Computed values

NaLiB<sub>4</sub>O<sub>7</sub> [Fdd2, no. 43] by HSE => theoretical band gap 7.87 eV
Cs2Na3InO4 [P21/c] by r2SCAN shifted to the HSE06 gap => refractive index at 589 nm (at 29° from a) 1.81, refractive index at 589 nm (along b) 1.82, refractive index at 589 nm (at 50° from c) 1.83
Sc<sub>8</sub>Ru<sub>2</sub>Pd [Imm2, no. 44] by r²SCAN => absorption of a small sphere in water (400 to 700 nm) 14 μm²/μm³, absorption of a small sphere in water (700 to 1350 nm) 4.6 μm²/μm³
PbFe<sub>3</sub>(P<sub>2</sub>O<sub>7</sub>)<sub>2</sub> [P2<sub>1</sub>/c, no. 14] by r2SCAN+U => net moment 0.00 μB/atom